| Compound | Space group | Functional | Remark | Formation energy [eV atom⁻¹] |
|---|---|---|---|---|
| Mn2FeAl2B2 | Cmmm | RPA@PBEsol | doubtful: it includes the strain energy of another functional's geometry | -0.40 |
| Co3Pt3Cu | Cm | r2SCAN | doubtful: it includes the strain energy of another functional's geometry | -0.06 |